Within DFT-PBEsol, Ca4Ir2Co2AlGa (C2) is found to have an average of the 3 shortest interatomic distances from the Co site of 2.445 Å.